Simulation summary

formula	case	theory	remark	Arrhenius activation energy for reaction from the adsorbed state (250 °C) [eV]	log10(A / s⁻¹) for the reaction from the adsorbed state at 250 °C	log10 of the first-order rate constant for reaction of the adsorbed species, in s⁻¹, at 250 °C	log10(k_rev/s⁻¹) at 250 °C	log10 of the probability of reaction per gas-surface collision at 250 °C
amorphous SiO2 with 4.1 OH per nm²	reaction Ru(tmm)(CO)3 → Ru(tmm)(CO)2* + CO (Ru(tmm)(CO)3 = tricarbonyl(trimethylenemethane)ruthenium) at a full inhibitor layer of (tert-butyl)(dimethylamino)dimethylsilane (bound by SiMe2(tBu)(NMe2) + H* → SiC6H15* + C2H7N; 2.1 per nm²), less one molecule per cell,, 1.45 nm² cell, gas at 10 Pa	transition-state theory on r²SCAN+rVV10	not checked against measurements; one patch of a glass that a learned potential made; the slab has a lower form; with estimated vibrations	1.75	11.9	-4.9	10.7	-17.2
a-Si3N4 surface bearing 4.3 NH2 groups and 4.3 NH groups per nm²	reaction [C5H7O2]* + RuCpEt(CO)2 → [C5H7O2]Ru(C5H5)Et(CO)* + CO (RuCpEt(CO)2 = dicarbonyl(cyclopentadienyl)(ethyl)ruthenium) at a full inhibitor layer of acetylacetone (enol) (bound by Hacac + NH2* → C5H7O2* + NH3; 3.4 per nm²), 1.16 nm² cell, gas at 10 Pa	transition-state theory on r²SCAN+rVV10	not checked against measurements; an unconfirmed saddle; its edge-sharing tetrahedra may be unusually reactive; one patch of a glass that a learned potential made; the slab has a lower form; with estimated vibrations	2.22	11.4	-10.1	9.2	-22.7